DFT results

| Formula | Space group | System | Method | Remark | Result |
|---|---|---|---|---|---|
| ScAl5N6 | P3m1 | neutral N interstitial, 48-atom cell, from the pure elements | DFT (r2SCAN) | - | defect formation energy 3.55 eV |
| FeIr2Ni | #119 | (100) surface plane, 7.3 Å thick | hybrid DFT (HSE06) | - | net moment 1.25 μB/atom |
| ZrNbCAs | #164 | (11-20) surface plane, 5.0 Å thick | DFT (PBEsol) | - | surface energy 2.42 J/m2 |
| TiAgAl2 | #99 | (110) surface plane, 10.5 Å thick | rev-vdW-DF2 | doubtful: it includes the strain energy of another functional's geometry | surface energy 1.38 J/m2 |